formula, symmetry, system, theory, remark, result, experiment
Ti₃Nb₂N₅, R3̄m, at 3 GPa, DFT-LDA, -, unit-cell edge length a 2.982 angstrom; cell parameter along the c axis 37.09 angstrom; calculated density 6.967 g cm⁻³; mean NN distance 2.102 angstrom; shortest N–neighbor distance in the first coordination shell 2.080 angstrom; d_max from N to its first coordination shell 2.172 angstrom, -
Sn₂ZrHfO₆, P4/mmm, -, MACE-MPA-0 (machine-learned potential), -, lowest optical phonon frequency at Γ (imaginary shown as negative) -175.1 cm⁻¹, -
Cd₆SSe₅, R3, -, DFT (PBEsol), -, compression modulus 53 GPa, -
Ba₂ZrTiO₆, Pmm2, uniaxial [100] strain of +1.6%, DFT (PBEsol), -, unit-cell edge length a 4.168 angstrom; cell length b 8.080 angstrom; cell parameter along the c axis 4.146 angstrom; calculated density 6.063 g cm⁻³; mean NN distance 2.143 angstrom; shortest O–neighbor distance in the first coordination shell 1.820 angstrom, -
Ge2HfSnO6, I4/m, -, DFT (PBEsol), -, direction-averaged hole mass mh (harmonic mean) 0.874 m_0, -
WC-type MoC, -, -, DFT (PBEsol), -, calculated density 8.841 g cm⁻³; mean NN distance 2.179 angstrom; unit-cell edge length a 2.890 angstrom; cell parameter along the c axis 2.805 angstrom; average of the 6 shortest interatomic distances from the Mo site 2.179 angstrom, "density = 8.774 g/cm³ (WC type, 298 K, theoretical, from lattice constants), a = 2.9, c = 2.82 Å (γ, WC type, phase in sintered diamond-Mo composite, X-ray diffraction)"
Tl₂Ga₂SeTe₃, Cmcm, -, PET-OMat-S (machine-learned potential), -, average volume per atom 31.4 Å^3/atom, -
CdGeTi2O6, R3, -, DFT (r2SCAN), without LO-TO splitting, highest-frequency Γ mode without LO–TO splitting 699 cm⁻¹, -
HfNbN2, P-6, -, PET-OMat-S (machine-learned potential), -, average volume per atom 12.2 Å^3/atom, -
CoNi3Si4, R3, -, PET-OMat-S (machine-learned potential), -, average volume per atom 11.2 Å^3/atom, -
KYTi₂O₆, P4/mmm, at 3 GPa, DFT (PBE), -, calculated E_gap 1.64 eV, -
SnSSe, Imma, -, RPBE, -, calculated minimum vertical band gap 0.529 eV, -